Calculated properties

Crystal; Space group; Method; Result
RuPdPt6; #123; r²SCAN; Fermi-level density of states 1.40 per eV per atom
Ba6AgIn5; Cmmm; r²SCAN; "unscreened intraband plasma energy 3.11 eV; position of the lowest plasmon resonance 9.07 eV; localized surface plasmon resonance quality factor −ε1/ε2 at 633 nm 0.51; solar absorptance of an opaque sample 39 %; visible light transmittance of a 10 nm film 35 %; bandwidth of hyperbolic dispersion 0.00 eV"
Sr2MnInTe5; #36; r2SCAN+rVV10; N(EF) with SOC 0.20 per eV per atom
NaLiSr2Br6; R3; r2SCAN+rVV10 shifted to the HSE06 gap; "lowest photon energy with direct absorption coefficient α_dir ≥ 1 μm⁻¹ 5.80 eV; calculated blueshift of the absorption onset from the bandgap 0.07 eV; lowest photon energy with direct absorption coefficient α_dir ≥ 10 μm⁻¹ 6.56 eV; α at 589 nm (direct transitions only) 0.00 per μm; limiting efficiency of a 0.5-micrometre-thick solar cell based on the direct absorption spectrum 0.0 %"